DFT results

## tetragonal Cu1 F4 Li1 (I4/mcm, no. 140)
r²SCAN results
magnetic moment per atom: 0.00 μ_B/atom

## cubic Na3 Sb1 Te4 (P$\bar{4}$3m, no. 215)
r²SCAN+rVV10 results
magnetic moment per atom: 0.00 μ_B/atom

## trigonal Al1 Mg1 Na1 P2 (P3m1, no. 156)
HSE06 results
theoretical energy gap: 2.20 eV

## orthorhombic Co1 F7 Fe1 K1 (Imma, no. 74)
r²SCAN+U results
magnetic moment per atom: 0.10 μ_B/atom